DFT results

Within r2SCANh, orthorhombic LaYO3 in Pnma is found to have a theoretical Eg^dir of 6.05 eV, a bandgap calculated with spin–orbit coupling (SOC) of 6.03 eV, a crystal density of 6.02 g/cm³ and an energy above the convex hull of competing phases of 15 meV per atom.